Calculated properties

We ran r2SCAN+rVV10 on a surface Ru atom (bonded to 9 Ru, and to S of the adsorbate; level with the adsorbate-free surface's top heavy atom; one of 2 alike) beside intact adsorbed BuSH on bare Ru(0001) (coverage 0.99 per nm²) (remark: at best metastable, as a reacted form is lower) and found that its min. Ru-Ru bond distance is 2.62 Å, its largest bonded Ru–Ru distance is 2.75 Å and its bond length between surface Ru and adsorbate S is 2.30 Å.